Computed values

Compound & Case & Method & Remark & Quadrupole coupling C_Q of ¹⁷O [MHz] \\
\hline
reduced-density amorphous InGaZnO$_{4}$ (ρ = 5.53 g cm⁻³) & O atom (bonded to 3 In and 1 Zn; 3.81 Å from the defect) at interstitial H (charge +1; as a hydroxyl; nearest metals Zn at 2.4 Å, In at 2.6 Å, In at 2.7 Å, Ga at 2.9 Å and In at 3.4 Å) & HSE06 on r2SCAN geometries & such values missed their lab check; a learned potential made the glass; includes a lasting rearrangement of the glass & -3.32 \\